{"formula": "Si-terminated HfSi(210) slab (bulk axes b < c < a) with adsorbed cyclic CH(SiH)CHCHCHCH", "xc": "rev-vdW-DF2", "nearest-neighbor distance from adsorbate Si to surface Si [angstrom]": 2.34, "shortest interfacial Si–Hf bond, adsorbate Si to surface Hf [angstrom]": 2.62, "shortest interfacial H–Hf bond, adsorbate H to surface Hf [angstrom]": 2.17, "shortest interfacial C–Hf bond, adsorbate C to surface Hf [angstrom]": 2.80, "silicon–hydrogen bond length in the adsorbate [angstrom]": 1.62, "silicon–carbon bond length in the adsorbate [angstrom]": 1.98}
{"formula": "SiH₂I on the Si-terminated (110) surface of Mo₃Si precovered with 7.4 Br/nm²", "case": "periodic surface cell of 1.35 square nanometres", "xc": "rev-vdW-DF2", "remark": "the layer rearranges into a higher form than its reference, and a lower one may exist", "nearest-neighbor distance from adsorbate Si to surface Si [angstrom]": 2.31, "shortest interfacial Si–Mo bond, adsorbate Si to surface Mo [angstrom]": 2.76, "shortest interfacial H–Mo bond, adsorbate H to surface Mo [angstrom]": 1.89, "longest intra-adsorbate Si-H bond length [angstrom]": 1.62, "silicon–iodine bond length in the adsorbate [angstrom]": 2.45}